When a Si self-interstitial (Siᵢ) in diamond cubic silicon (net spin 0 μB at charge +2 and 1 μB at charge +1) is calculated with DD-r2SCAN (remark: one charge is never the lowest (negative U); from an extrapolated curve; such barriers missed their lab check, and real ones can be far lower), the Marcus electron-capture barrier, q = +2 is 0.04 eV and the hole capture barrier from Marcus theory (initial charge state +1) is 0.07 eV.